a-SiOCN (11 at.% H, Si40O40N18C10H14 supercell), one CO molecule by r2SCAN+rVV10 (remark: not checked against measurements; the glass is a bond-switching model; for the intact gas, which may also react with the glass; in some cells the barrier is only a lower bound for its path) => permeation energy barrier ΔE_perm (top of the easiest pathway through the glass, with the free gas as zero), median value for 5 cells 0.66 eV, median ZPE-corrected permeation barrier over 5 cells, from the free gas to the highest point of the easiest path through the amorphous network 0.71 eV, median percolation barrier for diffusion through 5 glass cells, each measured from its deepest site 1.01 eV, ZPE-corrected E_a for diffusion (energy maximum on the lowest-barrier route through the amorphous solid, relative to the deepest site, median of 5 cells) 1.04 eV
the aqueous equilibrium [Cr(HO2)2(H2O)4]⁺ + HO2⁻ ⇌ [Cr(HO2)3(H2O)3] + H2O, ligand, in any protonation state: peroxide by LC-ωPBE-D3(BJ)/SMD//B3LYP-D4 with no outer waters (remark: the same calculation in ωB97M-V/SMD missed its lab check; the method's mean absolute error on like measurements is 8.8 log units) => log K for binding at 25 °C 14.2
free pair of neutral beryllium and sulfur atoms, lowest-energy electronic solution found, vs. two non-interacting atoms by scalar-relativistic Hartree-Fock (remark: not checked against measurements) => interaction energy at a separation of 1.3 Å 3.580 eV, interaction energy at a separation of 1.4 Å 0.932 eV, interaction energy at a separation of 1.5 Å -0.606 eV
hydroxylated α-Al2O3(0001), with 15.3 bridging OH per nm², Ru atom (in C5H5Ru; bonded to 5 C, and to 3 O of the surface) of the adsorbed product of the step O-H* + RuCp2 → O-Ru(C5H5)* + CpH, coverage 0.73 per nm² by r2SCAN+rVV10 (remark: the product may have lower forms) => shortest Ru–C bond 2.09 Å, d_max(Ru–C) 2.15 Å, distance from Ru to the nearest surface O atom 2.07 Å, Ru-O bond length to surface (max) 2.24 Å, height above the topmost non-hydrogen atom of the adsorbate-free surface 1.6 Å
H3O⁺-assisted Si–O bond scission by HF in the titanium silicate cluster Si(OH)3-OTi(OH)3 in water, extra explicit H2O: 3, etchant: 1 mol/L, preassociated, mechanism: associative by r2SCAN-D4/SMD//B3LYP-D4 (remark: this method missed its lab check; includes the metal's uptake of water; the metal may hold too few waters; forms with a further bridge, which can be much lower, were left out) => free energy of the pre-reaction complex with respect to the isolated reactants at 25 °C 0.2 kJ mol⁻¹, free energy of the Si–F bond-forming transition state TS1 relative to the isolated reactants at 25 °C 37.5 kJ mol⁻¹, free energy of intermediate 1 (adduct) at 25 °C with respect to the separated reactants 10.7 kJ mol⁻¹, ΔG‡(TS2, H transfer) measured from the separated reactants at 25 °C 10.7 kJ mol⁻¹, second-intermediate free energy referenced to the free reactants (adduct, 25 °C) 5.7 kJ mol⁻¹, Gibbs free energy change at 25 °C from the isolated reactants to the third transition state (transfer of hydrogen) 31.3 kJ mol⁻¹
Y in place of Hf at the head-to-tail 90° domain wall on (011) in polar orthorhombic (Pca21) HfO2, a twin that exchanges b and c, by the operation (a,c,b), charge -1, defect at (0.5, 0.5, 0) of the non-polar parent's cell, one defect per 74 Å² of wall by HSE06 on r2SCAN+rVV10 geometries (remark: not checked against measurements; the periodic cell distorts the wall's potential step; the wall slides freely from some places; uncorrected for its images' field, which can attract the wall) => defect–wall interaction energy, with attraction counted as positive 0.085 eV
Si(100)-(2×1) surface with one OH and one H per dimer and all OH groups aligned on one side of the row, reaction O-H* + SiMe3(NMe2) → O-SiMe3* + HNMe2 (SiMe3(NMe2) = (dimethylamino)trimethylsilane), A = 1.18 nm² per cell by HSE06-D3(BJ)//r2SCAN+rVV10 (remark: not checked against measurements) => reaction energy to the adsorbed products, relative to the separated reactants -1.37 eV, reaction energy from the separated reactants to the separated products -1.03 eV, energy required to desorb the gaseous product 0.34 eV
CH3C(O)CHC(CH2)O* → CH2C(O)CHC(CH2)O* + H* on Mo(321) by harmonic transition-state theory on optB88-vdW//rev-vdW-DF2 (remark: the same calculation in rev-vdW-DF2 missed its lab check on barriers) => log10 k_f(200 °C) in s⁻¹ 7.4, log10 k_f(300 °C) in s⁻¹ 8.3, log10 k_f(400 °C) in s⁻¹ 9.0, log10 of the reverse reaction rate per site in s⁻¹ at unit coverages and 300 °C 4.4
magnesium oxide, Y_Mg center by r2SCAN with HSE06 band edges + a polaron self-interaction correction (remark: such peaks were too low in GaN; this method missed its lab check on levels) => emission peak energy for radiative hole capture in charge state 0 4.85 eV
β-Si3N4(0001) with 6.0 Si-H and 6.0 NH per nm², band of the bend of SiH bonded to three N (mixed with the antisymmetric Si-N stretch of NH bonded to two Si; the higher in wavenumber of 2 such; 3 modes per cell), in-plane cell area of 1.5 nm² by r2SCAN+rVV10 (remark: less sure, as it couples to atoms that were held) => assigned motion's contribution to the vibrational band 56 %
hafnia, lattice O atom given an initial recoil energy, monoclinic baddeleyite structure, axes a < b < c, β = 99°, bonded to 4 Hf, 192-atom cell at 0 K, kicked about 3° off the line of one of its bonds, towards that neighbour, 3° from pointing at a bonded neighbour, 53° from the c axis, on a line that passes 0.1 Å from the Hf atom 2.1 Å ahead, one trajectory after a recoil of 35.7 eV by PBEsol on r2SCAN geometries (remark: not checked against measurements) => E_stored (relaxed defect configuration) 4.74 eV
the reaction SiH3OH* → SiH2OH* + H* on Si-terminated Mo5Si3(110) by r2SCAN+rVV10//rev-vdW-DF2 (remark: the same calculation in rev-vdW-DF2 missed its lab check; only an estimate, as no saddle converged) => activation energy (E_a) relative to the adsorbed reactant state 0.36 eV, apparent activation barrier, referenced to the gas-phase reactant -1.16 eV